Simulation summary

compound, case, method, remark, result
SiO2(101) surface (α-cristobalite) bearing 4.9 OH/nm² as single silanols, "reaction O-MoCl4* + N2H4 → O-MoCl3(NHNH2)* + HCl (co-reactant's ligand exchange; following O-H* + MoCl5 → O-MoCl4* + HCl; the grafted Mo is bonded to one O of the surface), lateral cell area of 1.63 nm²", transition-state theory on RPBE//r2SCAN+rVV10, r2SCAN+rVV10 missed its lab check on barriers; a lower path may exist, "log10 of the number of barrier crossings per second per free site from the gas at 1 Torr, 400 °C -5.3; log10[k(100 °C)/s⁻¹], starting from the adsorbed state -5.7; log10[k(200 °C)/s⁻¹], starting from the adsorbed state -1.9; log10[k(300 °C)/s⁻¹], starting from the adsorbed state 0.5; log10[k(400 °C)/s⁻¹], starting from the adsorbed state 2.3"
Cl-terminated Si(001)-(2×1) under +3.0% in-plane strain, "reaction H2(g) + Cl* → H* + HCl(g) (exchange with a surface group; the two bonds swap partners) at a surface Si atom, lateral cell area of 2.51 nm²", transition-state theory on RPBE//r2SCAN+rVV10, not checked against measurements, "log10 of the number of barrier crossings per second per free site from the gas at 1 Torr, 400 °C -12.6; log10 of the number of barrier crossings per second per free site from the gas at 1 Torr, 600 °C -8.8; log10 of the number of barrier crossings per second per free site from the gas at 1 Torr, 800 °C -6.3; log10 of the number of barrier crossings per second per free site from the gas at 1 Torr, 1000 °C -4.6"